Calculated properties

SrGeN in P4/nmm
functional: MACE-MPA-0 (machine-learned potential)
formation energy per atom: -0.60 eV per atom

Co2Ni3Pt3Al4 in Pm, 1 + 1 superlattice
functional: PBEsol+DMFT
theoretical band gap: 0.00 eV

3R-niobium disulfide
functional: HSE06+D3(BJ)
D(E) averaged from about 0.4 eV below to about 0.4 eV above EF: 0.597 states/eV per atom
G_VRH: 39.50 GPa
modulus of elasticity (Hill average): 98.22 GPa
elastic stiffness coefficient c11: 211.0 GPa
elastic stiffness coefficient c12: 71.42 GPa
elastic stiffness coefficient c13: 8.94 GPa

Ni2AsSe2, 2D sheet, two layers, parallel, Se over As
functional: r2SCAN+D3(BJ)
workfunction: 5.36 eV

Mg4PdPtCu6 in R-3m, 1 + 1 superlattice
functional: MACE-MPA-0 (machine-learned potential)
bulk modulus: 100 GPa

Ba2NiPtRu2Ge4 in P-4m2, 2 + 2 superlattice
functional: SevenNet-0 (machine-learned potential)
remark: doubtful: it relaxed to a cell whose proportions differ from the given one's by over 8%
formation energy per atom: -0.60 eV per atom

Rb2K2ZnCdPbSn in Cm, 2 + 2 superlattice
functional: optB88-vdW
remark: doubtful: it includes the strain energy of another functional's geometry
formation energy per atom: -0.26 eV per atom

tetragonal lanthanum dicarbide in I4/mmm
functional: GGA-PBEsol
density: 5.476 g/cc
mean NN distance: 1.736 angstrom
length of lattice vector a: 3.890 angstrom
lattice parameter c: 6.529 angstrom
average bond length from La to its 10 closest atoms: 2.784 angstrom
measured: density 5.3 g/cm³ (C11 type, tetragonal), a = 3.94, c = 6.572 Å (body-centred tetragonal)